Simulation summary

crystal, space group, functional, remark, formation energy [eV/atom]
potassium lithium niobium oxide (KLiNb2O6), "R3, No. 146", r2SCAN+rVV10, doubtful: it includes the strain energy of another functional's geometry, -2.83
manganese platinum tin antimonide (Mn2Pt2SnSb), "R3m, No. 160", DFT (PBE), doubtful: it includes the strain energy of another functional's geometry, -0.27